Computed values

r2SCAN run on monoclinic IrRuMo2O8 (P2/m, monoclinic) (remark: doubtful: two programs disagree under PBEsol) finished: energy of mixing from Ru3IrO8 and Mo3IrO8 in the P2/m structure = 8.973 meV/atom